{"formula": "WMo2O6", "sg": "P4_2/mnm", "case": "(110) surface plane", "xc": "r2SCAN+U", "VBM depth below vacuum [eV]": 5.23}
{"formula": "Zn4OF6", "sg": "P42/nmc", "xc": "r2SCAN", "magnetic moment [μ_B/atom]": 0.00}
{"formula": "LaZrPt", "sg": "P4/nmm", "xc": "r2SCAN", "E_form [eV per atom]": -0.91}
{"formula": "alpha-Ga4GeO8", "sg": "C2/m", "case": "(20-1) surface", "xc": "r2SCAN", "VBM depth below vacuum [eV]": 8.18}
{"formula": "BaTi(AsO4)2", "sg": "C2/m", "case": "(201) surface plane", "xc": "r2SCAN", "surface energy per unit area [J/m^2]": 0.65}
{"formula": "Th5Ge4Se", "sg": "Immm", "case": "(001) surface plane", "xc": "r2SCAN+rVV10", "surface energy per unit area [J/m^2]": 1.33}
{"formula": "AgIn3P2Te2", "sg": "P-4m2", "xc": "r2SCAN", "rigidity modulus [GPa]": 21, "Young's modulus of elasticity [GPa]": 55}
{"formula": "Ce3NpO8", "sg": "R-3m", "xc": "PBEsol", "V/N [Å^3/atom]": 13.0}